Computed values

monoclinic ZrO2, point defect Ar_i
functional: DD-RSH-CAM
remark: the guest may have taken a host atom's site
closest argon–zirconium distance, charge state +4: 2.50 angstrom